{"compound": "β-Si3N4(0001) with 6.0 OH and 6.0 NH per nm²", "system": "HfCl4 adsorbed on a full inhibitor layer of (dimethylamino)trimethylsilane (bound by SiMe3(NMe2) + H* → SiC3H9* + C2H7N; 2.0 per nm²), less one molecule per cell,, 1.50 nm² cell", "method": "optB88-vdW//r2SCAN+rVV10", "remark": "not checked against measurements; includes a rearrangement of the surface; the slab has a lower form", "molecular adsorption energy, E(surface + molecule) − E(surface) − E(molecule) [eV]": -1.90}
{"compound": "amorphous In-Zn oxide (In:Zn = 1:1)", "system": "O atom (bonded to 3 In and 1 Zn; to 2 In and 2 Zn without the defect; 2.73 Å from the defect) at an O vacancy holding two H (charge 0; as two H on metals; the missing O was bonded to 2 In and 1 Zn; nearest metals Zn at 1.9 Å, In at 2.0 Å, In at 2.1 Å, In at 3.1 Å and In at 3.4 Å)", "method": "DFT-r2SCAN", "remark": "not checked against measurements; a learned potential made the glass; includes a lasting rearrangement of the glass; with the core hole its sign may differ", "initial-state chemical shift of the O 1s binding energy from its mean in the defect-free film [eV]": 0.17, "O 1s BE shift (initial state only, same atom, defective minus pristine) [eV]": 0.02}
{"compound": "the aqueous equilibrium [Zn(H2O)6]²⁺ + C5H7O2⁻ ⇌ [Zn(C5H7O2)(H2O)4]⁺ + 2 H2O", "system": "ligand, in any protonation state: acetylacetonate", "method": "PBE0-D3(BJ)/SMD//B3LYP-D4 with 12 explicit outer waters", "remark": "the same calculation in ωB97M-V/SMD missed its lab check; the method's mean absolute error on like measurements is 2.2 log units", "log₁₀ K_bind (25 °C)": 9.7}
{"compound": "4-atom Rh cluster on the hydroxylated α-Al2O3(0001) surface (bridging OH density 15.3 nm⁻²)", "system": "lowest heaped or upright form", "method": "r2SCAN+rVV10", "min. d(Rh–Rh), intracluster [Å]": 2.42, "minimum distance to surface H atoms [Å]": 2.25, "Q_Bader of the cluster [e]": 0.01, "Hirshfeld net spin population N↑ − N↓ of the cluster [μB]": 6.0, "cluster–support adhesion energy, E_adh (gas-phase cluster fixed in the adsorbed geometry as reference, positive for binding) [eV]": 2.32}
{"compound": "cubic ruthenium monoaluminide", "space_group": "#221", "system": "point defect H(i), under 1 bar of H2, if no compound forms", "method": "PBEsol on rescaled r2SCAN geometries", "remark": "not checked against measurements", "log₁₀ solubility of H (H/host atomic ratio) at 100 °C": -6.5, "log₁₀ solubility of H (H/host atomic ratio) at 400 °C": -4.9, "log₁₀ solubility of H (H/host atomic ratio) at 800 °C": -4.1}
{"compound": "orthorhombic hafnium disilicide", "space_group": "#63", "system": "point defect Si(i)", "method": "RPBE + defect scattering theory", "remark": "not checked against measurements; another form has nearly the same energy", "Δρ_0,avg/c in the dilute limit [μΩ cm per at.%]": 52.8}
{"compound": "bare W(110)", "system": "reaction TaCl5 → TaCl4* + Cl* at a full inhibitor layer of aniline (bound by aniline → C6H6N* + ½ H2; 2.0 per nm²), 1.48 nm² cell", "method": "r2SCAN+rVV10", "remark": "not checked against measurements; the inhibitors move aside, over an unknown barrier", "apparent barrier (transition state vs. separated reactants) [eV]": -2.54, "activation barrier from the adsorbed state [eV]": 0.18, "ΔE_rxn (separated reactants → adsorbed products) [eV]": -4.03}
{"compound": "bare WC(0001), ending in W", "system": "MoCl5 adsorbed on a full inhibitor layer of aniline (bound by aniline → C6H6N* + ½ H2; 3.4 per nm²), 0.88 nm² cell", "method": "optB88-vdW//r2SCAN+rVV10", "remark": "not checked against measurements; the adsorbed precursor is ionized, so this holds only at about one per cell", "molecular adsorption energy, E(surface + molecule) − E(surface) − E(molecule) [eV]": -2.32}
{"compound": "α-germanium", "system": "point defect Mn(i), in its lowest form at each charge", "method": "DFT-HSE06", "(+2/+1) charge transition level above the VBM at -1.5% hydrostatic volume change [eV]": 0.464, "(+2/+1) charge transition level above the VBM at +1.5% hydrostatic volume change [eV]": 0.523, "defect level (+2/+1) above E_v with -2% biaxial strain in the (001) plane, in the energetically preferred orientation [eV]": 0.313, "defect level (+2/+1) above E_v with +2% biaxial strain in the (001) plane, in the energetically preferred orientation [eV]": 0.336, "CTL (+2/+1) from the valence band edge at -1% strain, [110] uniaxial loading, most favourable orientation [eV]": 0.404, "CTL (+2/+1) from the valence band edge at +1% strain, [110] uniaxial loading, most favourable orientation [eV]": 0.454}
{"compound": "the reaction Al(CH3)3Cl* + TiCl3* → Al(CH3)2Cl* + Ti(CH3)Cl3* on Al-terminated γ-TiAl(110)", "method": "RPBE//rev-vdW-DF2", "remark": "this method puts whole depositions too far uphill; may include the slab's own magnetism", "reaction energy with each species adsorbed separately [eV]": -0.49}
{"compound": "S_Rh defect 3.7 Å below the Rh(100) surface", "method": "BEEF-vdW on rescaled rev-vdW-DF2 geometries", "remark": "the same calculation in rev-vdW-DF2 missed its lab check on pure metals", "E_f(S_Rh) referenced to H2S(g) − H2(g) and solid Rh [eV]": 1.23}
{"compound": "tetragonal zirconium trialuminide", "space_group": "#139", "system": "anti-site disordering, D023 structure, long-range order parameter 0.74, where 1 is ordered and 0 random", "method": "LDA on PBEsol geometries", "N(E_F) [states/(eV atom)]": 0.41, "excess energy per atom over the defect-free crystal [eV/atom]": 0.154}
{"compound": "model SiOCH: methylated a-SiO2, 2.8 Si-CH3 nm⁻², 1.4 OH nm⁻²", "system": "reaction O-H* + Ru(EtCp)(dmpd) → O-Ru(EtCp)* + Hdmpd (Ru(EtCp)(dmpd) = (2,4-dimethylpentadienyl)(ethylcyclopentadienyl)ruthenium) at a full inhibitor layer of acetic acid (bound by AcOH + OH* → C2H3O2* + H2O; 0.7 per nm²), 1.45 nm² cell, gas at 10 Pa", "method": "transition-state theory on optB88-vdW//r2SCAN+rVV10", "remark": "not checked against measurements; one patch of a glass that a learned potential made; the slab may have a lower form; the top may be a constrained point on the way into the layer; with estimated vibrations", "activation energy of the reaction from the adsorbed state, from the local Arrhenius slope at 250 °C [eV]": 1.37, "lg(k/s⁻¹) for the reaction starting from the adsorbed state, 250 °C": -0.1, "log10 of the reverse rate constant in s⁻¹ at 250 °C": 7.7, "log10 of the reactive sticking probability at 250 °C": -12.8}
{"compound": "gaseous SiF2(NEt2)", "system": "name: (diethylamido)difluorosilicon", "method": "ωB97M-V//ωB97X-D3(BJ)", "Si 3s character of the vertically ionized orbital [%]": 27, "N 2p character of the vertically ionized orbital [%]": 25, "Si 3p character of the vertically ionized orbital [%]": 24, "F 2p character of the vertically ionized orbital [%]": 10, "C 2p character of the vertically ionized orbital [%]": 5, "hole-orbital weight outside the occupied free-atom shells (vertical ionization) [%]": 6}
{"compound": "*CH3 → *CH2 + *H over Ru(0001)", "method": "harmonic transition-state theory on rev-vdW-DF2", "remark": "this method missed its lab check on barriers", "log10 of the rate constant of the forward reaction in s⁻¹ at 200 °C": 9.4, "log10 of the rate constant of the forward reaction in s⁻¹ at 300 °C": 10.0, "log10 of the rate constant of the forward reaction in s⁻¹ at 400 °C": 10.5, "log₁₀(k_−1/s⁻¹), reverse step, per site with θ = 1 for each reacting adsorbate, T = 300 °C": 7.4}
{"compound": "gaseous AlMe2(NCO)", "system": "name: (isocyanato)dimethylaluminium", "method": "B2GP-PLYP-D3(BJ)//ωB97X-D3(BJ)", "remark": "not checked against measurements", "ionisation energy (vertical) [eV]": 9.99, "AIE [eV]": 9.40, "adiabatic EA [eV]": 0.37, "VDE of the anion [eV]": 1.31}
{"compound": "tetragonal (P42/nmc) Hf0.5Zr0.5O2 with Sc on 6.25% of the cation sites and compensating vacancies on 1.56% of the O sites", "system": "clamped to the polar phase's (111) plane at -1% biaxial strain, in its own lowest orientation, one quasi-random Hf15Zr15Sc2O63 cell", "method": "r2SCAN+rVV10", "unit-cell volume per cation site [Å3]": 33.10, "average in-plane stress (positive = tensile, negative = compressive) [GPa]": -1.3}
{"compound": "amorphous In-Ga-Zn-O (In:Ga:Zn = 3:1:2)", "system": "O atom (bonded to 2 In and 2 Zn; 3.75 Å from the defect) at an O vacancy holding one H (charge -1; as H on metal; the missing O was bonded to 3 In; nearest metals In at 1.5 Å, In at 2.2 Å, Ga at 2.5 Å, In at 2.7 Å and In at 3.5 Å)", "method": "HSE06 on r2SCAN geometries", "remark": "such values missed their lab check; a learned potential made the glass; it may ionize in a larger cell; metals trap two of the electrons, and in HSE06 such forms are almost never as stable as charge +1; includes a lasting rearrangement of the glass", "NQCC C_Q for ¹⁷O [MHz]": -0.91}
{"compound": "tetragonal lanthanum diiodide", "space_group": "#139", "system": "r2SCAN structure", "method": "r2SCAN + spin-orbit coupling + Boltzmann transport with a constant mean free path", "remark": "the same calculation in r2SCAN missed its lab check; without dispersion, so weakly bound layers or chains may lie too far apart; the mean Hall coefficient's sign depends on the scattering that is assumed; so anisotropic that a polycrystal's value can lie far from the mean; numerically unsure, as it hardly conducts in one direction", "low-field ordinary Hall constant at 295 K for a field applied along the a direction (positive if hole-like) [×10⁻¹⁰ m³/C]": 4.24, "ordinary Hall resistivity per unit field ρ_H/B at 295 K for weak B along c (negative for electron-like conduction) [×10⁻¹⁰ m³/C]": 6.24, "ordinary ⟨R_H⟩ (295 K, B → 0, orientation average) [×10⁻¹⁰ m³/C]": 4.91}
{"compound": "hydroxylated monoclinic ZrO2(001), with 7.5 bridging OH per nm²", "system": "reaction O-H* + HfCp(NMe2)3 → O-Hf(C5H5)(NMe2)2* + HNMe2 (first ligand exchange), 1.07 nm² cell", "method": "HSE06-D3(BJ)//r2SCAN+rVV10", "calculated thin-slab E_g including surface states prior to reaction [eV]": 5.52, "ε_HOMO of the starting slab relative to the vacuum level [eV]": -7.86, "lowest unoccupied energy level of the starting slab with respect to vacuum [eV]": -2.33, "calculated E_gap (thin slab, incl. surface states, after reaction, any gas product removed) [eV]": 3.13, "E_HOMO − E_vac of the slab after the reaction step with any gaseous product removed [eV]": -5.27, "position of the reacted slab's lowest empty electronic state relative to E_vac after release of any product gas [eV]": -2.14}
{"compound": "freestanding Hf0.5Zr0.5O2 membrane with (-111) faces and 8 cation layers, derived from the monoclinic P21/c polymorph", "system": "Hf and Zr in alternate planes, with 4 H2O taken up on each face per 44 Å² cell", "method": "r2SCAN+rVV10", "remark": "the same calculation in HSE06 missed its lab check; some molecules are loosely bound and turn easily; sensitive to the arrangement of H; the k-mesh can miss a band edge", "ionisation energy from the bulk band edge (face with the higher vacuum level) [eV]": 5.57, "IE from the bulk valence band edge (lower-E_vac face) [eV]": 5.53}
{"compound": "one silver atom on an unsupported, defect-free monolayer of 1H-WSe2", "method": "rev-vdW-DF2 on r2SCAN+rVV10 geometries", "remark": "not checked against measurements", "cross-layer diffusion barrier starting at the landing site [eV]": 4.74}
{"compound": "adsorbed Pt3 cluster on the basal plane of monolayer 1T-HfS2", "system": "lowest form found, including any reaction with the surface", "method": "r2SCAN+rVV10", "remark": "this method missed its lab check; it reacts with the surface, and a lower structure may well be missing", "cluster binding energy per atom vs. separated adatoms on the surface (positive = bound) [eV]": 0.23, "energy per atom relative to the bulk metal [eV]": 1.25, "E_bind per atom, free-atom reference (positive = stable) [eV]": 4.86}
{"compound": "bare TiN(100)", "system": "reaction RuO4 → RuO3* + O* at a full inhibitor layer of 1,2,4-triazole (bound by triazole → C2H2N3* + ½ H2; 5.6 per nm²), less one molecule per cell,, 1.78 nm² cell", "method": "optB88-vdW//r2SCAN+rVV10", "remark": "not checked against measurements; from a constrained structure, not a true saddle", "apparent barrier (transition state vs. separated reactants) [eV]": -4.22, "activation barrier from the adsorbed state [eV]": 0.60, "ΔE_TS = E_TS(with inhibitor) − E_TS(without inhibitor), best site on each surface [eV]": 1.84}